Simulation summary

compound, symmetry, method, remark, calculated energy band gap [eV]
BaAg2Hg2O4, "P4/nbm, no. 125", HSE06, -, 2.04
Eu4N2BrCl, "P-6m2, no. 187", HSE06, -, 0.75
Li2ScNpF8, C2, HSE06, -, 3.53
Mg2Pt3Sb, "R-3m, no. 166", r2SCAN, -, 0.00
Na2(OH)F, "P21/m, no. 11", HSE06, -, 5.63
MgZn4Co6O16, "Cm, no. 8", HSE06, -, 1.46
Li3SmY2S6, C2/m, r2SCAN, 4f levels left out, 2.30
FeAlB, "Pmma, no. 51", HSE06, -, 0.00